DFT results

HoPd₅Ge₃ in Amm2 by a learned potential, Reuss's bound at 300 K, on a structure that the potential relaxed and DFT didn't -> KR (300 K, MLIP) 144.9 GPa
NbCoB3 in Cmcm by a learned potential, Reuss's bound at 300 K, on a structure that the potential relaxed and DFT didn't -> KR (300 K, MLIP) 281 GPa
LiCu₂Zn₃ in P3̄m1 by PET-OMAD, Reuss's bound at 300 K, on a structure that the potential relaxed and DFT didn't -> KR (300 K, MLIP) 86.5 GPa
Li₄WO₅ in P1̄ by a learned potential, Reuss's bound at 300 K, on a structure that the potential relaxed and DFT didn't -> KR (300 K, MLIP) 79.7 GPa
PrPd₂Hg₄Tl₃ in I4̄m2 by a learned potential, Reuss's bound at 300 K, on a structure that the potential relaxed and DFT didn't -> KR (300 K, MLIP) 65.2 GPa
LaCo2B2 in P21/c by a learned potential, Reuss's bound at 300 K, on a structure that the potential relaxed and DFT didn't -> KR (300 K, MLIP) 151.1 GPa
NbCoB₂ in Pnma by a learned potential, Reuss's bound at 300 K, on a structure that the potential relaxed and DFT didn't -> KR (300 K, MLIP) 275.1 GPa
Ho2TcIn in Fm-3m by a learned potential, Reuss's bound at 300 K, on a structure that the potential relaxed and DFT didn't -> KR (300 K, MLIP) 89.4 GPa
LuBe₂B₆ in Immm by a learned potential, Reuss's bound at 300 K, on a structure that the potential relaxed and DFT didn't -> KR (300 K, MLIP) 168.7 GPa
YNiSi in Pnma by a learned potential, Reuss's bound at 300 K, on a structure that the potential relaxed and DFT didn't -> KR (300 K, MLIP) 112.4 GPa
Li4UO5 in I4/m by PET-OMat, Reuss's bound at 300 K (on a structure that the potential relaxed and DFT didn't) -> KR (300 K, MLIP) 64 GPa
Ni₃MnO₄ in R3̄m by PET-OMat, Reuss's bound at 300 K (on a structure that the potential relaxed and DFT didn't) -> KR (300 K, MLIP) 166 GPa